Computed values

- Ca2MgO3 (space group P-3m1): HSE06 formation energy -2.9 eV/atom
- Ag4Ga3Cr(SO4)8 (space group C2/m): r2SCANh crystal density 4.10 g/cm^3, decomposition energy (negative if stable) 0 meV atom⁻¹
- ErNiIr (space group Imma), (101) surface: RPA, on RPBE's structures RPA adsorption energy of CO -2.35 eV
- Ag2Te2S(001) (space group C2/m): r2SCAN+rVV10 surface energy γ 0.3 J m-2
- CaSbF5 (space group Cmcm): r2SCAN+rVV10 net magnetic moment μ 0.0 μ_B/atom
- Bi3LiS5 (space group C2/m): r2SCAN net magnetic moment μ 0.0 μ_B/atom
- ordered Ga0.75Al0.25Sb(331) (space group P-43m): r2SCAN+rVV10 (remark: may be polar) surface energy γ 0.8 J m-2
- ThCaN2 (space group R-3m): HSE06 (remark: or more) smallest HSE06 direct gap between the first and second conduction bands near the band edge 3 eV
- AlSr2NaP3 (space group C2/m): r2SCAN+rVV10 volume 24 Å³ per atom
- Nb8Ni2PdSb4 (space group I-42m): PBEsol net magnetic moment μ 0.0 μ_B/atom
- Ti3Se4 (space group P63/m): r2SCAN net magnetic moment μ 0.0 μ_B/atom
- Li5Fe3Ti2O10 (space group P-1): r2SCAN+U Young's modulus 170 GPa
- V2TiO7 (space group Pa-3): r2SCAN G 39 GPa, Young's modulus 97 GPa
- AgLuSb2 (space group P4/nmm): r2SCAN bulk modulus 71 GPa
- CaTl4Cl6 (space group R-3c): HSE06 calculated minimum direct band gap 4.52 eV
- Hg3Zr5(001) (space group I4/mcm): r2SCAN WF 3.8 eV